{"compound": "anatase TiO2:Be,Sb (1 Be and 2 Sb at Ti sites, 8-formula-unit cell)", "system": "space group P1, fully optimized lattice, most stable atomic arrangement found", "method": "r²SCAN+rVV10", "remark": "not checked against measurements", "Sb effective coordination number": 5.9, "Δr_max(Sb) from the ideal site [angstrom]": 0.08, "avg. bond distance for Be [angstrom]": 1.572, "minimum Be bond distance d_min [angstrom]": 1.549, "Be effective coordination number": 3, "Δr_max(Be) from the ideal site [angstrom]": 0.88}
{"compound": "O-deficient, Sb-doped monoclinic Hf0.5Zr0.5O2 (P21/c), 18.8% of cation sites holding Sb and 4.69% of O sites empty for charge neutrality", "system": "σ = 0, single SQS configuration, Hf13Zr13Sb6O61", "method": "r²SCAN+rVV10", "effective coordination number of antimony": 4.0, "mean bond length of antimony atoms [angstrom]": 2.090, "effective coordination number of hafnium": 6.4, "mean bond length of hafnium atoms [angstrom]": 2.116, "effective coordination number of zirconium": 6.5, "mean bond length of zirconium atoms [angstrom]": 2.141}